Calculated properties

According to HSE06, as a correction to r2SCAN+rVV10, the B1 F6 K2 (010) surface (Cm) has an ionization energy I from DFT-HSE06 of 9.72 eV and a hybrid-functional (HSE06) electron affinity at the most stable facet of 5.06 eV.
According to r2SCAN+rVV10, O2 Pb1 Sc2 (I4/mmm) has an elongation of the Wulff shape of 1.02, a flatness of the Wulff construction of 1, a percentage area of the main crystallographic form in the equilibrium habit of 53 %, an average surface energy of the equilibrium crystal shape of 1.02 J m⁻², a formation energy at a particle size of 5 nm of -2.573 eV per atom and a particle sphericity from the Wulff construction of 0.91.
According to hybrid DFT (HSE06), orthorhombic indium vanadate has a minimum anti-site pair energy of 4.12 eV.
According to DFT (r2SCAN), the (111) surface plane of auricupride (Cu3Au) has a DFT-r2SCAN H2O adsorption energy of -0.36 eV, a DFT-r2SCAN NH3 adsorption energy of -0.69 eV and an E_ads(H2O) − E_ads(NH3) (r2SCAN) of 0.33 eV.